DFT results

| crystal | symmetry | case | method | volume [Å³/atom] |
|---|---|---|---|---|
| Sn2ZnS2Se | P3m1 | - | PW91 | 31.3 |
| Fe3Pt6Ni2Ag | C2/m | -1.2% biaxial strain in the (010) plane | EAM (force field) | 13.1 |
| InPtZn | Imma | - | PET-OMat-S (machine-learned potential) | 17.8 |
| TaMnB4 | P63mc | spins alternating (0001) planes | DFT (PBEsol) | 8.7 |
| Heusler Ni2MgIn | - | - | MACE-MPA-0 (machine-learned potential) | 14.8 |
| Li2NF | P-6m2 | - | SevenNet-l3i5 (machine-learned potential) | 9.6 |
| VGe2Sb | R3m | -1.6% biaxial strain parallel to (0001) | DFT (PBEsol) | 18.8 |
| Cd3MgS2Se2 | Cmm2 | - | MACE-MPA-0+D3(BJ) (machine-learned potential) | 26.3 |